Calculated properties

| Formula | Symmetry | Functional | Remark | Result |
|---|---|---|---|---|
| Ba2MnH7 | Cm, #8 | WC | doubtful | average electron effective mass 1.19 mₑ |
| Sc4IrZn3 | P4/mmm | vdW-DF-cx | - | N(E) within ~0.2 eV of E_F 0.691 states/eV per atom |